Within r2SCAN, Na2In2S3 in C2/m is found to have an electric field gradient V_zz at In of -12.2 ×10²¹ V/m², an EFG asymmetry parameter η at the In site of 0.05, an In quadrupolar coupling constant C_Q (absolute value) of 227 MHz and a highest ν_NQR(In) of 37.8 MHz.
Within r²SCAN+rVV10, Ag2AlGeSe4 in I-4 is found to have a Ge atomic magnetic moment μ(Ge) of 0.11 μ_B and a Se atomic magnetic moment μ(Se) of 0.08 μ_B.
YNi2Sn2 in P4/nmm was studied in r2SCAN, where its density ρ equals 7.72 g/cm³.
Within r²SCAN+rVV10, NaPu2Br6 in R3 is found to have a d_NN(Na–Br) of 2.91 Å and a d_NN(Pu–Br) of 2.92 Å.
Li4GaCr3O8 in P2/m was studied in HSE06, where its computed bandgap equals 5.12 eV.
Ti3PdIn4 in P4/mmm was studied in r2SCAN, where its electric field gradient V_zz at Pd equals 5.31 ×10²¹ V/m², its EFG asymmetry parameter η at the Pd site equals 0.00, its Pd quadrupolar coupling constant C_Q (absolute value) equals 84.8 MHz and its highest ν_NQR(Pd) equals 25.4 MHz.
Ni2ZnSn in Fm-3m was studied in r2SCAN, where its Sn 5p orbital occupancy per atom equals 3.4 and its occupied Sn 5p band centre relative to E_F equals -4.47 eV.
Within r2SCAN, Ta2Rh5Pt in Pbam is found to have a N_5d(E_F) of Ta in states/(eV·Ta atom) of 0.16, a N_4d(E_F) of Rh in states/(eV·Rh atom) of 0.66 and a N_5d(E_F) of Pt in states/(eV·Pt atom) of 0.45.
Pt4Cu3B3 in I-43d was studied in r2SCAN, where its bulk elastic modulus equals 223 GPa.
Within r2SCAN, NiIrZnSn in F-43m is found to have a d_NN(Ir–Sn) of 2.67 Å and a d_NN(Ni–Zn) of 2.67 Å.
FeGeSbO6 in P4_2nm was studied in r²SCAN+U, where its elastic constant C11 equals 289 GPa, its elastic constant C12 equals 180 GPa, its elastic constant C13 equals 155 GPa, its elastic constant C33 equals 483 GPa, its elastic constant C44 equals 121 GPa and its elastic constant C66 equals 219 GPa.
Within r2SCAN, AlW4Se8 in F-43m is found to have a total magnetic moment per atom of 0.08 μB per atom.
Ag2TeO3 (silver tellurite) in C2/m was studied in r²SCAN+rVV10, where its m_e* (7° from [101]) equals 0.72 m_e, its electron effective mass in a direction tilted 24 degrees from the a axis equals 1.1 m_e and its electron effective mass along [010] equals 1.6 m_e.
Y6CO2N3 in C2/m was studied in r2SCAN, where its elastic constant C44 equals 118 GPa, its elastic constant C55 equals 119 GPa, its elastic constant C66 equals 115 GPa, its elastic constant C15 equals -3.4 GPa, its elastic constant C25 equals 4.5 GPa and its elastic constant C35 equals 1.2 GPa.
Within r²SCAN+U, double perovskite Ca2FeIrO6 is found to have a G-modulus of 79.7 GPa, an elastic modulus of 208 GPa, a Poisson ratio (ν) of 0.30, a density ρ of 6.20 g/cm³, a bulk modulus B of 176 GPa and an elastic anisotropy (universal index) of 0.17.
Au5Ga4 in I4/m was studied in r2SCAN, where its g(E_F) equals 0.32 per eV per atom.
K2Ag2PbF6 in C2/m was studied in r2SCAN, where its volume per atom equals 18.5 A^3/atom.
Within r2SCAN, BaMg5Ge2 in Immm (remark: metallic, and in good metals electrons carry most of the heat) is found to have a B/G of 1.23, a longitudinal wave speed c_L of 5.16 km s⁻¹, a transverse wave speed c_T of 3.23 km s⁻¹, an average acoustic velocity of 3.55 km s⁻¹, a θ_Debye of 366 K and a κ_min of 0.77 W m⁻¹ K⁻¹.
ZnGa2Te2S2 in C2 was studied in r²SCAN+rVV10, where its energy separation ΔE to the next valence band equals 0.46 eV.
GdBiOSe2 in P4/nmm was studied in r²SCAN+rVV10, where its maximum spin moment within an atomic sphere equals 6.86 μ_B.
Fr2KCu2Cl6 in C2/m was studied in r²SCAN+rVV10, where its Cu atomic magnetic moment μ(Cu) equals 0.34 μ_B.
Within r²SCAN shifted to the HSE06 gap, Ba5Ta2O10 in Cmc2_1 is found to have a refractive index in the long-wavelength limit of 1.96, an ε_∞ of 3.86, a refractive index at a wavelength of 589 nm of 2.00, a long-wavelength refractive-index anisotropy of 0.022, a double refraction for 589 nm light of 0.022 and an Abbe no. of 35.
Within r2SCAN, Zr3TaC4 in Cmmm is found to have an optical absorption per unit volume of a small spherical particle in water between 400 and 700 nm of 11 μm²/μm³ and an optical absorption per unit volume of a small spherical particle in water between 700 and 1350 nm of 11 μm²/μm³.
ordered Hf0.5Ti0.5W2 in F-43m was studied in r2SCAN, where its colour parameter L* equals 82, its redness (a*) equals -1, its b* value equals 2 and its CIELAB chroma C* equals 2.
LaYSi2 in Amm2 was studied in r2SCAN, where its elastic constant C44 equals 48.2 GPa, its elastic constant C55 equals 41.5 GPa and its elastic constant C66 equals 84.2 GPa.
Nb6AlSn in Pm-3 was studied in r2SCAN, where its colour parameter L* equals 80, its redness (a*) equals 2, its b* value equals 1 and its CIELAB chroma C* equals 2.
Within HSE06, NaPaBrCl4 in C2/m is found to have a computed minimum direct band gap of 3.05 eV.
Ba3CoSb2O9 in P-3m1 was studied in r²SCAN+U, where its G-modulus equals 81.0 GPa, its elastic modulus equals 204 GPa, its Poisson ratio (ν) equals 0.26, its density ρ equals 6.93 g/cm³, its bulk modulus B equals 140 GPa and its elastic anisotropy (universal index) equals 0.26.
Within HSE06, LuSI in Pmmn is found to have a computed minimum direct band gap of 3.41 eV, a bandgap calculated with spin–orbit coupling (SOC) of 3.21 eV and a computed minimum vertical band gap in the presence of SOC of 3.21 eV.
K2B2Se3O10 in Pnma was studied in r2SCAN, where its B quadrupolar coupling constant C_Q (absolute value) equals 0.527 MHz and its highest ν_NQR(B) equals 0.265 MHz.
C10H8I3InO2 in P-1 was studied in r²SCAN+rVV10, where its electric field gradient V_zz at In equals -15.2 ×10²¹ V/m², its EFG asymmetry parameter η at the In site equals 0.21, its In quadrupolar coupling constant C_Q (absolute value) equals 284 MHz and its highest ν_NQR(In) equals 47.1 MHz.
Within r2SCAN, Fe5Pt in Cmmm is found to have an elastic constant C11 of 318 GPa, an elastic constant C12 of 164 GPa, an elastic constant C13 of 101 GPa, an elastic constant C22 of 263 GPa, an elastic constant C23 of 161 GPa and an elastic constant C33 of 326 GPa.